Simulation summary

Task: estimate the HISS result for interstitial molybdenum in alpha-Al2O3 (μ_tot(q = +2) = 2 μB, μ_tot(q = +1) = 1 μB) (remark: from an extrapolated curve; such barriers missed their lab check, and real ones can be far lower).
Answer: Eb,n (classical, CC diagram, q = +2 before capture) 1.28 eV

Q: What does r2SCAN give for Zr on Si's site next to interstitial Li in α-quartz SiO2 (P3221) (net spin 1 μB at charge 0 and 0 μB at charge -1) (remark: one vibration describes it poorly; such barriers missed their lab check, and real ones can be far lower)?
A: The classical hole capture barrier at charge -1 from the configuration coordinate diagram is 2.37 eV.

Task: estimate the r2SCAN result for a defect pair of a missing oxygen atom and oxygen-site sulfur in monoclinic HfO2 (P2_1/c) (3-fold Hf-coordinated O site (mean distance 2.08 Å) and 3-fold Hf-coordinated O site (mean distance 2.08 Å), total magnetic moment 1 μB for q = +3 and 0 μB for q = +2, metastable configuration for q = +2) (remark: it has rearranged away from the named sites; one charge is never the lowest (negative U); the host also self-traps holes; from an extrapolated curve; such barriers missed their lab check, and real ones can be far lower).
Answer: classical hole capture barrier at charge +2 from the configuration coordinate diagram 0.06 eV and ΔEb for h⁺ capture (Marcus), initial charge state +2 0.07 eV

Q: What does DD-r2SCAN give for a defect pair of interstitial hydrogen and silicon-site carbon in zinc blende Si0.5Ge0.5 (ordered-alloy cell, N↑ − N↓ equivalent to 0 μB with defect charge +1 and 1 μB with defect charge 0) (remark: the same atoms are lower as another defect; such barriers missed their lab check, and real ones can be far lower)?
A: The classical hole capture barrier at charge 0 from the configuration coordinate diagram is 0.00 eV and the ΔEb for h⁺ capture (Marcus), initial charge state 0 is 0.00 eV.

Task: estimate the HSE06 result for Al on Si's site next to Si on N's site in beta-Si3N4 (P63/m) (on the N site with 3 Si neighbours at a mean 1.74 Å, net spin 0 μB at charge 0 and 1 μB at charge -1, in a metastable form at charge 0) (remark: one charge is never the lowest (negative U); the pair isn't bound at some charges; such barriers missed their lab check, and real ones can be far lower).
Answer: Eb,n (classical, CC diagram, q = 0 before capture) 0.39 eV, Marcus barrier for electron capture in charge state 0 0.35 eV and ΔEb for h⁺ capture (Marcus), initial charge state -1 0.58 eV

Q: What does HSE06 give for titanium-site mercury in antiferrodistortive SrTiO3 (μ_tot(q = -1) = 1 μB, μ_tot(q = -2) = 0 μB) (remark: one charge is never the lowest (negative U); the carrier changes its orbital on the way; depends on the cell's size; may include a distortion of the host itself; from an extrapolated curve; such barriers missed their lab check, and real ones can be far lower)?
A: The classical hole capture barrier at charge -2 from the configuration coordinate diagram is 0.00 eV.

Task: estimate the DD-r2SCAN result for a missing cadmium atom in zinc blende CdTe (F-43m) (μ_tot(q = 0) = 0 μB, μ_tot(q = -1) = 1 μB) (remark: one charge is never the lowest (negative U); one vibration describes it poorly; such barriers missed their lab check, and real ones can be far lower).
Answer: Eb,n (classical, CC diagram, q = 0 before capture) 0.05 eV

Task: estimate the r2SCAN result for a defect pair of carbon-site chlorine and silicon-site beryllium in 4H-SiC (hexagonal C site plus cubic (k) Si site, M(q = 0) = 1 μ_B, M(q = -1) = 0 μ_B) (remark: depends on the cell's size; such barriers missed their lab check, and real ones can be far lower).
Answer: Eb,n (classical, CC diagram, q = 0 before capture) 0.03 eV, Marcus barrier for electron capture in charge state 0 0.04 eV and ΔEb for h⁺ capture (Marcus), initial charge state -1 2.29 eV

Q: What does r2SCAN give for a defect pair of a missing gallium atom and oxygen-site sulfur in beta-Ga2O3 (mean bond lengths 1.84 Å to the 4 O neighbours of the Ga site and 1.87 Å to the 3 Ga neighbours of the O site, net magnetization 1 μB at charge 0 and 0 μB at charge -1) (remark: the same atoms are lower as another defect; the host also self-traps holes; such barriers missed their lab check, and real ones can be far lower)?
A: The classical hole capture barrier at charge -1 from the configuration coordinate diagram is 0.49 eV and the ΔEb for h⁺ capture (Marcus), initial charge state -1 is 0.24 eV.

Q: What does DD-r2SCAN give for nitrogen on the boron site in zinc blende BN (μ_tot(q = 0) = 0 μB, μ_tot(q = -1) = 1 μB) (remark: a lower electronic state was found; from an extrapolated curve; such barriers missed their lab check, and real ones can be far lower)?
A: The Eb,n (classical, CC diagram, q = 0 before capture) is 0.14 eV, the Marcus barrier for electron capture in charge state 0 is 0.06 eV and the ΔEb for h⁺ capture (Marcus), initial charge state -1 is 0.79 eV.

Q: What does DD-r2SCAN give for Au on Mg's site in MgO (Fm-3m) (net spin 2 μB at charge +1 and 1 μB at charge 0) (remark: the spin is unsure; the carrier changes its orbital on the way; such barriers missed their lab check, and real ones can be far lower)?
A: The classical hole capture barrier at charge 0 from the configuration coordinate diagram is 1.00 eV and the ΔEb for h⁺ capture (Marcus), initial charge state 0 is 0.72 eV.

Task: estimate the r2SCAN result for a missing gallium atom in zinc blende GaSb (μ_tot(q = -2) = 1 μB, μ_tot(q = -3) = 0 μB) (remark: depends on the cell's size; such barriers missed their lab check, and real ones can be far lower).
Answer: Eb,n (classical, CC diagram, q = -2 before capture) 0.00 eV, Marcus barrier for electron capture in charge state -2 0.00 eV and ΔEb for h⁺ capture (Marcus), initial charge state -3 0.61 eV

Task: estimate the DD-r2SCAN result for a defect pair of oxygen-site nitrogen and zinc-site lithium in monoclinic InGaZnO4 (P2/m) (with an ordered cation distribution, O site with local environment 2 Ga + 2 Zn, mean neighbour distance 1.99 Å, net spin moment 1 μB when the charge is +3 and 2 μB when it is +2, in a metastable geometry when it is +2) (remark: one charge is never the lowest (negative U); from an extrapolated curve; such barriers missed their lab check, and real ones can be far lower).
Answer: Eb,n (classical, CC diagram, q = +3 before capture) 0.02 eV, Marcus barrier for electron capture in charge state +3 0.03 eV and ΔEb for h⁺ capture (Marcus), initial charge state +2 0.41 eV

Q: What does HISS give for zinc-site gold in zinc blende ZnS (F-43m) (μ_tot(q = 0) = 1 μB, μ_tot(q = -1) = 0 μB) (remark: from an extrapolated curve; such barriers missed their lab check, and real ones can be far lower)?
A: The classical hole capture barrier at charge -1 from the configuration coordinate diagram is 0.76 eV.

Task: estimate the HISS result for Co on Hf's site in HfSiO4 (I41/amd) (net spin 3 μB at charge -2 and 2 μB at charge -3) (remark: the carrier changes its orbital on the way; such barriers missed their lab check, and real ones can be far lower).
Answer: Eb,n (classical, CC diagram, q = -2 before capture) 0.14 eV and Marcus barrier for electron capture in charge state -2 0.13 eV

Task: estimate the HSE06 result for titanium-site manganese in anatase TiO2 (I4_1/amd) (μ_tot(q = +1) = 2 μB, μ_tot(q = 0) = 3 μB) (remark: the same atoms are lower as another defect; the spin is unsure; may be a broken-symmetry spin state; the host also self-traps holes; from an extrapolated curve; such barriers missed their lab check, and real ones can be far lower).
Answer: classical hole capture barrier at charge 0 from the configuration coordinate diagram 0.06 eV and ΔEb for h⁺ capture (Marcus), initial charge state 0 0.06 eV